Zr4TiSnO12 (space group P21, #4) | r²SCAN | D_calc 5.74 g/cc | energy relative to competing phases 51 meV per atom | atomisation energy per atom 6.91 eV atom⁻¹
Pt4HgZn3 (space group P4/nmm, #129) | r²SCAN | D_calc 16.01 g/cc | energy relative to competing phases 53 meV per atom | atomisation energy per atom 3.88 eV atom⁻¹ | electronic DOS g(EF) 0.27 per eV per atom
ZrO2 (space group Pbcn, #60) | r²SCAN | D_calc 5.48 g/cc | energy relative to competing phases 41 meV per atom | atomisation energy per atom 7.49 eV atom⁻¹ [measured: ZrO2 (phase not stated): density = 6.1 g/cm³ (ceramic, hot isostatically pressed), cohesive energy = 7.573 eV per atom (heats of formation)]
NiAl2 (space group Fm-3m, #225) | r²SCAN | D_calc 4.17 g/cc | electronic DOS g(EF) 0.414 per eV per atom
NiPd3O4 (space group Pmmm, #47) | r²SCAN+U | D_calc 7.53 g/cc | electronic DOS g(EF) 0.059 per eV per atom
monoclinic PdSe2 | r²SCAN | D_calc 6.96 g/cc | energy relative to competing phases -36 meV per atom | atomisation energy per atom 3.37 eV atom⁻¹ [measured: PdSe2 (distorted pyrite-type orthorhombic, Pbca): density = 6.77 g/cm³]
ReO2 (space group Pbcn, #60) | PBEsol | D_calc 11.73 g/cc | energy relative to competing phases -38 meV per atom | electronic DOS g(EF) 0.31 per eV per atom [measured: density = 11.4 g/cm³ (orthorhombic, 298 K)]
Bi4Rh4O13 (space group F-43m, #216) | r²SCAN | D_calc 9.21 g/cc | energy relative to competing phases 21 meV per atom | atomisation energy per atom 4.30 eV atom⁻¹ | electronic DOS g(EF) 0.43 per eV per atom